Computed values

We ran LDA on SeO2 (Pmc21, orthorhombic) (under an applied pressure of 4 GPa) and found that its theoretical direct gap Eg,dir is 3.909 eV.
We ran vdW-DF-C09 on Zr2CrWTa4C8 (P-1, triclinic) and found that its net magnetization is 0.11 μB/atom.
We ran optB86b-vdW on SrRh6Sn3As (P-6m2) (+6.75% shear strain between [11-20] and [1-100]) and found that its mean density of states in a window of roughly ±0.4 eV centred on EF is 0.464 states/eV per atom.
When the palladium nickel tin antimonide Pd3NiSn2Sb6 (R-3, rhombohedral) is calculated with r²SCAN, the atomic volume is 22.6 Å³ per atom.
We ran HSE06 on CoRh3Sb4P4 (P1, triclinic) (lattice fixed to that of CoRh3As4P4) and found that its theoretical direct gap Eg,dir is 0.975 eV.
We ran PBEsol on V2CSb (P63/mmc, hexagonal) (+4.5% biaxial strain parallel to (0001)) and found that its mean density of states in a window of roughly ±0.2 eV centred on EF is 0.930 states/eV per atom, its E_strain is 48.24 meV/atom and its mean in-plane stress σ∥ (positive = tensile) is 12.61 GPa.
We ran PET-OMAD-S (machine-learned potential) on YSbS (P4/nmm) and found that its bulk modulus is 77 GPa.
When Zr8Ir5RhNi2 intermetallic (Cm, monoclinic) is calculated with HISS, the mean density of states in a window of roughly ±0.4 eV centred on EF is 0.531 states/eV per atom.
We ran HSE06 on the erbium cobalt carbide ErCoC (P42/mmc, tetragonal) and found that its mean density of states in a window of roughly ±0.2 eV centred on EF is 0.208 states/eV per atom, its spin polarisation in the vicinity of the Fermi level is 24.88 % and its largest on-site spin moment is 2.971 Bohr magnetons.
We ran r2SCAN+D3(BJ) on ordered GaTe0.25Se0.75 (Cm, monoclinic) and found that its theoretical E_gap is 1.15 eV.
We ran SevenNet-0 (machine-learned potential) on the scandium hafnium nickel silicide ScHfNi4Si2 (Amm2, orthorhombic) and found that its frequency of the lowest Γ-point optical mode (negative values denote imaginary frequencies) is 61.91 cm-1.
When MgHf3Ir2NiIn2 (Amm2) is calculated with mBEEF, the mean density of states in a window of roughly ±0.2 eV centred on EF is 0.558 states/eV per atom.
When ordered Hf0.5Ti0.5Rh3 (P4/mmm, tetragonal) (+2.4% biaxial strain parallel to (001)) is calculated with r²SCAN, the atomic volume is 14.8 Å³ per atom.
We ran r²SCAN on Ti3MoSi4C8 (R3m, rhombohedral) (under an applied pressure of 1.5 GPa) and found that its volume change is -0.745 %.
We ran PBEsol on MnPtFe6 (P-6m2) (remark: doubtful) and found that its net magnetization is 0.27 μB/atom.
When Fe2Pt2PdNi2 intermetallic (C2/m, monoclinic) (+1% uniaxial deformation along [001]) is calculated with PET-OMat-S (machine-learned potential), the atomic volume is 12.8 Å³ per atom.
When ordered Ca2PBr0.5I0.5 (R-3m, rhombohedral) is calculated with r2SCAN+rVV10, the atomic volume is 28.0 Å³ per atom.
When AgCo4NiGa2 (R-3m) is calculated with SevenNet-l3i5 (machine-learned potential) (remark: without LO-TO splitting), the highest optical phonon frequency at Γ is 246 cm-1.
We ran r²SCAN on Hf6Ga2Ge (P4/mmm) (remark: doubtful: two programs disagree under PBEsol) and found that its k at 589 nm is 3.463.
When CaBi2TiO6 (R3) is calculated with TPSSh, the theoretical direct gap Eg,dir is 4.031 eV.
When TiCoCu intermetallic (I4mm, tetragonal) (under an applied pressure of 5 GPa) is calculated with PBEsol, the net magnetization is 0.09 μB/atom.
When the cesium zinc silicide Cs2ZnSi (Cmcm, orthorhombic) ((001)-plane biaxial strain: -3%, cell clamped out of plane) is calculated with LDA (remark: doubtful), the effective mass of electrons is 0.58 m_e.
When the tantalum cobalt aluminum arsenide Ta2Co2AlAs (Ama2, orthorhombic) is calculated with HSE06, the atomic volume is 15.0 Å³ per atom.
When BaSrLaBiO6 (Cm, monoclinic) (lattice fixed to that of BaSrLaTaO6) is calculated with evGW0@r2SCAN, the strong-absorption onset (α = 10 μm⁻¹) is 5.190 eV, the reflectance R at λ = 589 nm is 10.79 %, the index of refraction n for 589 nm light is 1.978, the k at 589 nm is 0.000, the index of refraction n for 193 nm light is 1.798 and the k at 193 nm is 0.354.